DFT results

Within r2SCAN, the actinium germanide AcGe (Cmcm, No. 63) (element: F) is found to have an average binding energy E_b of F in the voids of the host lattice of 5.90 eV/atom, a volume expansion upon F insertion of 4.6 %, an inserted F per f.u. of 0.5 and an energy above the convex hull of competing phases when fully loaded with fluorine of -3 meV atom⁻¹.